{"formula": "P63/mmc Ti2GaC(0001) on R-3m LiRhO2(0001)", "xc": "r²SCAN+rVV10", "remark": "this method failed a lab check: work of separation", "work of separation [J/m²]": 4.51}
{"formula": "P-3m1 Nd2O2Se(0001) on I4/mmm Li2CN2(101)", "xc": "r²SCAN+rVV10", "work of separation [J/m²]": 0.869, "shortest distance across [Å]": 1.86, "interface dipole [eV]": 0.527}
{"formula": "cubic SrHg(110)/fcc Cu(111) junction, lattice match 2", "xc": "r²SCAN+rVV10", "work of separation [J/m²]": 2.02, "shortest distance across [Å]": 2.59, "contact potential [eV]": -1.95}
{"formula": "tetragonal Ta₂Si(101)/cubic LaTe(100) junction, lattice match 2", "xc": "r²SCAN+rVV10", "work of separation [J/m²]": 1.70, "shortest distance across [Å]": 2.82, "contact potential [eV]": 1.21}
{"formula": "tetragonal CuGaS₂(101)/orthorhombic OsP₂(010) junction, lattice match 2", "xc": "r²SCAN+rVV10", "work of separation [J/m²]": 0.984, "shortest distance across [Å]": 2.12, "interface dipole [eV]": -0.159}
{"formula": "tetragonal HgCdTe₂(100) [zincblende (110)]/tetragonal CuInSe₂(110) junction", "xc": "r²SCAN+rVV10", "work of separation [J/m²]": 0.345, "shortest distance across [Å]": 2.74, "interface dipole [eV]": -0.432}
{"formula": "cubic Cu₃TaSe₄(110)/cubic ZnSe(110) junction", "xc": "r²SCAN+rVV10", "work of separation [J/m²]": 0.659, "shortest distance across [Å]": 2.32, "interface dipole [eV]": -0.187}
{"formula": "L12 VIr₃(100)/orthorhombic Sb₂S₃(100) junction", "xc": "r²SCAN+rVV10", "remark": "this method failed a lab check: work of separation", "work of separation [J/m²]": 3.32}
{"formula": "Pm-3m TbZn(111) on Cmce Ga(100)", "xc": "r²SCAN+rVV10", "work of separation [J/m²]": 2.38, "shortest distance across [Å]": 2.54, "contact potential [eV]": -1.81}
{"formula": "hexagonal WS₂(0001)/hexagonal CdSe(10-10) junction", "xc": "r²SCAN+rVV10", "work of separation [J/m²]": 0.255, "shortest distance across [Å]": 3.28, "interface dipole [eV]": -0.252}
{"formula": "tetragonal SrMoO₄(001)/cubic BaO(100) junction", "xc": "r²SCAN+rVV10", "work of separation [J/m²]": 0.748, "shortest distance across [Å]": 2.53, "interface dipole [eV]": 1.60}
{"formula": "I4/mcm Mo5Si3(100) on Im-3m Mo(100)", "xc": "r²SCAN+rVV10", "work of separation [J/m²]": 4.98, "shortest distance across [Å]": 2.45, "contact potential [eV]": 0.550}
{"formula": "Fm-3m BaS(100) on P42/mnm MgTa2O6(100)", "xc": "r²SCAN+rVV10", "work of separation [J/m²]": 0.889, "shortest distance across [Å]": 2.49, "interface dipole [eV]": -2.63}
{"formula": "orthorhombic Sr₂Ta₂O₇(010)/rock-salt LiF(100) junction", "xc": "r²SCAN+rVV10", "work of separation [J/m²]": 0.406, "shortest distance across [Å]": 2.11, "interface dipole [eV]": 0.713}
{"formula": "α-Al(110)/orthorhombic MoO₃(100) junction", "xc": "r²SCAN+rVV10", "remark": "this method failed a lab check: work of separation", "work of separation [J/m²]": 2.06}
{"formula": "δ-Ni₂Si(001)/tetragonal TaO₂(100) junction", "xc": "r²SCAN+rVV10", "work of separation [J/m²]": 1.95, "shortest distance across [Å]": 1.87, "contact potential [eV]": -0.0161}
{"formula": "Ta(110) on Sr-ended SrZrO3(010) (orthorhombic perovskite structure)", "xc": "r²SCAN+rVV10", "remark": "this method failed a lab check: a work of adhesion's change between two substrates", "work of separation [J/m²]": 1.41, "work of adhesion (at most twice the metal's surface energy) [J/m²]": 1.41, "contact angle [degrees]": 120}
{"formula": "hexagonal Ti₂AlC(0001)/tetragonal ZrAl₃(101) junction", "xc": "r²SCAN+rVV10", "work of separation [J/m²]": 3.61, "shortest distance across [Å]": 2.48, "contact potential [eV]": 0.432}
{"formula": "orthorhombic Bi₂TeO₆(110)/rhombohedral RbErO₂(10-11) junction", "xc": "r²SCAN+rVV10", "work of separation [J/m²]": 0.966, "shortest distance across [Å]": 2.19, "interface dipole [eV]": 2.06}
{"formula": "cubic CdSe(110)/tetragonal GeO₂(110) junction", "xc": "r²SCAN+rVV10", "work of separation [J/m²]": 0.924, "shortest distance across [Å]": 2.24, "interface dipole [eV]": -1.04}
{"formula": "P6/mmm YSi2(10-10) on P63mc MoN(10-10), fit 2", "xc": "r²SCAN+rVV10", "work of separation [J/m²]": 2.81, "shortest distance across [Å]": 1.74}
{"formula": "cubic PbSe(100)/hexagonal MoTe₂(0001) junction, lattice match 2", "xc": "r²SCAN+rVV10", "work of separation [J/m²]": 0.387, "shortest distance across [Å]": 3.77, "interface dipole [eV]": -0.0431}
{"formula": "rhombohedral Ba₂PCl(0001)/hexagonal BaAgSb(11-20) junction, lattice match 2", "xc": "r²SCAN+rVV10", "work of separation [J/m²]": 0.654, "shortest distance across [Å]": 2.79, "interface dipole [eV]": -0.352}
{"formula": "monoclinic Bi₂Se₃O₁₀(100)/rhombohedral Bi₂Se₃(0001) junction", "xc": "r²SCAN+rVV10", "work of separation [J/m²]": 0.162, "shortest distance across [Å]": 3.20, "interface dipole [eV]": -0.0625}
{"formula": "hexagonal AuSn(10-11)/fcc Pt(110) junction, lattice match 3", "xc": "r²SCAN+rVV10", "work of separation [J/m²]": 3.51, "shortest distance across [Å]": 2.60, "contact potential [eV]": -1.03}
{"formula": "bcc Na(111)/α-Ga(001) junction", "xc": "r²SCAN+rVV10", "work of separation [J/m²]": 1.11, "shortest distance across [Å]": 2.77, "contact potential [eV]": -1.55}
{"formula": "monoclinic HfSe₃(001)/rhombohedral Al₂O₃(01-12) junction", "xc": "r²SCAN+rVV10", "work of separation [J/m²]": 0.425, "shortest distance across [Å]": 3.03, "interface dipole [eV]": -0.415}
{"formula": "tetragonal Sn(110)/cubic BaF₂(110) junction", "xc": "r²SCAN+rVV10", "remark": "this method failed a lab check: work of separation", "work of separation [J/m²]": 0.244}
{"formula": "cubic MgS(100)/rhombohedral RbLuS₂(10-14) junction", "xc": "r²SCAN+rVV10", "work of separation [J/m²]": 0.475, "shortest distance across [Å]": 2.52, "interface dipole [eV]": 0.551}
{"formula": "fcc Au(111)/rhombohedral RbErO₂(0001) junction", "xc": "r²SCAN+rVV10", "remark": "this method failed a lab check: work of separation", "work of separation [J/m²]": 0.547}
{"formula": "P6/mmm Li3N(10-10) on Fm-3m Li2S(111)", "xc": "r²SCAN+rVV10", "work of separation [J/m²]": 0.716, "shortest distance across [Å]": 2.06, "interface dipole [eV]": -0.0666}
{"formula": "cubic ScPt₃(110)/tetragonal ZnSnP₂(110) junction", "xc": "r²SCAN+rVV10", "remark": "this method failed a lab check: work of separation", "work of separation [J/m²]": 3.53}